DFT results

With HSE, we obtain for Pb substituting for In in MgInF5 in C2/c (1 in 4) a computed largest energy gap near the Fermi level of 3.187 eV, a computed HOMO-LUMO energy gap ΔE_HL of 1.398 eV, a total spin magnetic moment of the cell of 1 Bohr magnetons and a maximum spin magnetic moment on a single atom of 0.253 Bohr magnetons.
With EAM (force field), we obtain for orthorhombic Pd₃NiCo₂Ti₆ in Cmmm, #65 a Voigt–Reuss–Hill shear modulus of 33.04 GPa, a modulus of elasticity (Hill average) of 91.42 GPa, a ν (Hill average) of 0.384, a polycrystalline longitudinal elastic wave velocity v_l of 4.986 km/s, a polycrystalline transverse sound velocity of 2.167 km/s and a Θ_D (elastic) of 292.9 K.
With MS-PBEl, we obtain for a (112̄0)-oriented surface of rhombohedral HgCaBr₂ in R3̄m, #166 (14.5 Å thick film) an EA of 2.35 eV.
With v2-sregTM, we obtain for a (010)-oriented surface of orthorhombic BiInMg in Pnma, #62 (10.0 Å thick film) a DOS within ~0.2 eV of E_F of 0.373 states/eV per atom.
With HISS, we obtain for monoclinic GaAl₇Co₆ in Pm, #6 a computed energy band gap of 0.00 eV.
Calculations on manganese incorporated on the magnesium sublattice (Mn_Mg) (site 2 of 3) in orthorhombic Mg₅Sb in Cmmm, #65 (1/30 substitution) with r²SCAN yield a cell parameter a of 4.384 Å, a unit-cell parameter b of 13.94 Å, a lattice constant c of 4.382 Å, an average of the 12 shortest interatomic distances from the doping site of 3.103 Å and a volumetric strain based on volume per atom of -1.083 %.
Calculations on neutral interstitial thallium (Tlᵢ) in rhombohedral TlRbC₂O₆ in R3̄, #148 (30-atom host supercell) with HSE yield a maximum host-atom displacement of 0.697 Å.
Calculations on monoclinic Al₂GaP₃ in Cc, #9 with r2SCAN+D3(BJ) yield a directionally averaged hole effective mass (harmonic mean) of 0.320 m_0.
With HSEsol, we obtain for a (110)-oriented surface of tetragonal Al₅NiCo₄ in P4/mmm, #123 (4.0 Å thick film) a DOS within ~0.2 eV of E_F of 0.430 states/eV per atom.
With r²SCAN, we obtain for a neutral missing platinum atom (v_Pt) in trigonal Al₃NiPt₂Hf₃ in P31m, #157 (27-atom host supercell) a mean outward relaxation of the nearest neighbours around the defect of -0.037 Å and a maximum host-atom displacement of 0.084 Å.
Calculations on hexagonal Rh₆WV in P6̄m2, #187 with r²SCAN yield a DOS within ~0.4 eV of E_F of 0.672 states/eV per atom.
Calculations on a (100)-oriented surface of tetragonal Pd₂PtHf in I4/mmm, #139 (9.9 Å thick film) with r²SCAN yield a workfunction of 4.29 eV.